DFT results

| Compound | Symmetry | Case | Theory | Remark | Result | lab value |
|---|---|---|---|---|---|---|
| monoclinic Nd2Ti2O7 | P21 | - | DD-r2SCANH | 4f levels left out | calculated bandgap energy 5.12 eV | - |
| chalcopyrite ZnSiP2 | I-42d | - | HSE06 hybrid DFT | - | calculated smallest direct gap 1.98 eV | smallest direct gap 2.96 eV (chalcopyrite, 298 K, at Gamma) |
| LaRhCd | P-62m | - | r2SCAN meta-GGA | - | volume per atom 22.9 Å³ per atom | - |
| Y4AsS3 | I4/mmm | - | r2SCAN meta-GGA | - | calculated density 4.96 g/cm^3; decomposition energy (negative if stable) -1 meV per atom; total density of states (TDOS) at EF 0.40 per eV per atom | - |
| CdGeP2S6 | R3 | - | r2SCAN, of the electrons alone, at long wavelengths | - | optical birefringence 0.118; optical index n 2.615 | - |
| Ba2Zn3Se | R-3m | - | r2SCAN+rVV10 | - | photon-energy span of the hyperbolic band 1.23 eV; chroma 16; CIE L* 73; colour coordinate a* -4; b* value 16; minimum plasma energy over polarizations 0.36 eV | - |
| KBiO2 | C2/c | - | r2SCAN meta-GGA | - | calculated density 6.09 g/cm^3; decomposition energy (negative if stable) -42 meV per atom; cohesive energy Ec 3.70 eV per atom | - |
| RbNa2CuO2 | Pnnm | temperature: 300 | Boltzmann equation in r2SCAN | - | average lattice thermal conductivity at 300 K from the Boltzmann transport equation with r2SCAN 1.63 W/m·K | - |
| PbY2Th2O6 | I4/mmm | - | r2SCAN meta-GGA | - | calculated density 8.12 g/cm^3; decomposition energy (negative if stable) 18 meV per atom; cohesive energy Ec 7.18 eV per atom; total density of states (TDOS) at EF 0.11 per eV per atom | - |
| Ti2In5 | P4/mbm | - | r2SCAN+rVV10 | - | volume per atom 21.3 Å³ per atom | - |
| NaLiPdP2 | Cmcm | - | HSE06 hybrid DFT | - | calculated smallest direct gap 0.49 eV | - |
| CsCaLuF6 | F-43m | - | r2SCAN meta-GGA | - | high-frequency dielectric constant 2.10 | - |